{"formula": "NbNiRhCu", "sg": "I-4m2", "xc": "DFT-r2SCAN", "interband ε_2 at 3 eV": 23, "interband ε_2 at 5 eV": 9.8}
{"formula": "MgZr3N", "sg": "C2/m", "xc": "DFT-r2SCAN", "electron occupation of the 4d subshell per zirconium atom": 3.0, "E_F-referenced center of mass of the occupied Zr 4d partial DOS [eV]": -1.82, "electron occupation of the 2p subshell per nitrogen atom": 4.1, "E_F-referenced center of mass of the occupied N 2p partial DOS [eV]": -5.05}
{"formula": "Sc6GaSb2", "sg": "P-62m", "xc": "DFT-r2SCAN", "Bader volume averaged over Sc sites [Å³]": 14.6, "Bader volume averaged over Ga sites [Å³]": 36.3, "Bader volume averaged over Sb sites [Å³]": 41.1}
{"formula": "Na2AgScF6", "sg": "R3", "xc": "DFT-r2SCAN", "electric field gradient (EFG) V_zz at silver nuclei [×10²¹ V/m²]": 3.70, "(V_xx − V_yy)/V_zz at the Ag site": 0.00, "electric field gradient (EFG) V_zz at scandium nuclei [×10²¹ V/m²]": 0.63, "(V_xx − V_yy)/V_zz at the Sc site": 0.00, "absolute value of the nuclear quadrupole coupling constant of scandium [MHz]": 3.33, "highest zero-field quadrupole resonance frequency of the Sc nuclei [MHz]": 0.713}